First-principles data

Formula & Symmetry & System & Functional & Result \\
\hline
orthorhombic Ca$_{3}$Sn$_{2}$O$_{7}$ & Cmcm, no. 63 & - & DFT (r2SCAN) & D$_{calc}$ 4.920 g cm⁻³; average nearest-neighbor distance 2.106 Å; a-axis length 19.75 Å; lattice parameter b 5.697 Å; c-axis length 5.635 Å; Ca-site bond distance averaged over the first neighbor shell 2.585 Å \\
In2GeSiO7 & Cm & - & SevenNet-0+D3(BJ) (machine-learned potential) & K$_{0}$ 133 GPa \\
rutile NiF2 & P42/mnm & +1.2% biaxial strain in the (001) plane & PET-OMat-S (machine-learned potential) & strain-induced change in total energy 1.742 meV per atom; half-trace of the in-plane stress tensor (compression negative) 1.991 GPa \\
trigonal LiZnCrF$_{6}$ & P-31c, no. 163 & - & PBE+U & magnetic moment 0.33 μ_B/atom \\